Computed values

Ti<sub>3</sub>Zr<sub>2</sub>N<sub>5</sub> [C2/m]
functional: r2SCAN
E<sub>form</sub>: -1.93 eV/atom

AlCoHo [Amm2]
functional: PBE
E<sub>form</sub>: -0.39 eV/atom

Hf5ZrCN5 [Cm]
functional: r2SCAN+rVV10
remark: doubtful: it includes the strain energy of another functional's geometry
E<sub>form</sub>: -1.95 eV/atom

B<sub>5</sub>N<sub>3</sub>Sb<sub>2</sub> [R3m]
functional: LDA
remark: doubtful: it includes the strain energy of another functional's geometry
E<sub>form</sub>: 0.13 eV/atom

Hf<sub>2</sub>Si<sub>4</sub>C<sub>3</sub>Ge<sub>3</sub> [P3m1]
functional: optB88-vdW
remark: doubtful: it includes the strain energy of another functional's geometry
E<sub>form</sub>: 0.11 eV/atom

Cd<sub>2</sub>Sb<sub>2</sub>Te<sub>5</sub> [P-3m1]
functional: r2SCAN+D4
remark: doubtful: it includes the strain energy of another functional's geometry
E<sub>form</sub>: -0.26 eV/atom

HgNd<sub>2</sub>GeO<sub>6</sub> [P4/mmm]
functional: MACE-MPA-0 (machine-learned potential)
E<sub>form</sub>: -1.92 eV/atom

Al<sub>2</sub>GaN<sub>3</sub> [P6<sub>3</sub>mc]
functional: PBE+D3(BJ)
remark: doubtful: it includes the strain energy of another functional's geometry
E<sub>form</sub>: -1.30 eV/atom

RuVSi [Ima2]
functional: PBE
E<sub>form</sub>: -0.52 eV/atom

VHf [P-6m2]
functional: MACE-MPA-0 (machine-learned potential)
E<sub>form</sub>: 0.34 eV/atom

Sn<sub>2</sub>Cr<sub>4</sub>CN [P-3m1]
functional: WC
E<sub>form</sub>: -0.16 eV/atom

InBP<sub>2</sub> [P3m1]
functional: LAK
remark: doubtful: it includes the strain energy of another functional's geometry
E<sub>form</sub>: 0.10 eV/atom

AlAsO<sub>4</sub> [P3<sub>1</sub>21]
functional: r2SCAN
E<sub>form</sub>: -2.21 eV/atom
experiment: formation enthalpy = -1431.1 kJ/mol (298.15 K)

CdPbSe<sub>2</sub> [P-6m2]
functional: rVV10
E<sub>form</sub>: -0.30 eV/atom

TiCoSi [P-62m]
functional: rSCAN
remark: doubtful: it includes the strain energy of another functional's geometry
E<sub>form</sub>: -0.74 eV/atom

NiFe [R-3m]
functional: PBE
E<sub>form</sub>: 0.01 eV/atom